crystal, symmetry, system, theory, remark, result
HfO2, "Pca21, #29", "interstitial O neighboring interstitial O (O_i–O_i), minimum-energy configuration at every charge state", r2SCAN, not checked against measurements, "algebraically smallest eigenvalue of Pij, the elastic dipole tensor, in the +2 charge state with EF at the valence-band edge (positive if the crystal expands) 13.6 eV; middle of the three eigenvalues of the elastic dipole P, charge state q = +2, Fermi level pinned at the VBM, P > 0 for expansion 23.0 eV; elastic dipole tensor, max. principal value (q = +2, EF at VBM, > 0 for expansion) 35.8 eV"
4H-SiC, "P63mc, #186", "Al-on-Si substitution (AlSi), minimum-energy configuration at every charge state", r2SCAN, not checked against measurements, "algebraically smallest eigenvalue of Pij, the elastic dipole tensor, in the -1 charge state with EF at the valence-band edge (positive if the crystal expands) 3.8 eV; middle of the three eigenvalues of the elastic dipole P, charge state q = -1, Fermi level pinned at the VBM, P > 0 for expansion 3.8 eV; elastic dipole tensor, max. principal value (q = -1, EF at VBM, > 0 for expansion) 7.8 eV"
C, Fd-3m, "interstitial Cu, in the lowest form on its migration path", PBEsol, a rival form or path lies close; the same calculation in r2SCAN missed its lab check, "lowest eigenvalue of the elastic dipole tensor in charge state 0 (positive for lattice expansion) 21.8 eV; intermediate eigenvalue of the elastic dipole tensor in charge state 0 (positive for lattice expansion) 26.8 eV; P1 in the 0 charge state (elastic dipole principal values ordered P1 ≥ P2 ≥ P3, positive for dilatation of the crystal) 89.5 eV"
theta-Al2O3, -, "interstitial F atom (F_i), at the energy minimum of the migration path", r2SCAN, not checked against measurements, "algebraically smallest eigenvalue of Pij, the elastic dipole tensor, in the -1 charge state with EF at the valence-band edge (positive if the crystal expands) 8.7 eV; middle of the three eigenvalues of the elastic dipole P, charge state q = -1, Fermi level pinned at the VBM, P > 0 for expansion 11.1 eV; elastic dipole tensor, max. principal value (q = -1, EF at VBM, > 0 for expansion) 18.1 eV"